Computed values

TiTa2NbO8 (#25) | r²SCAN | DOS within ~0.4 eV of E_F 0.232 states/eV per atom
Ag2HgGeS4 (#82) | PBEsol+D3(BJ) | effective mass of electrons 0.07 m_e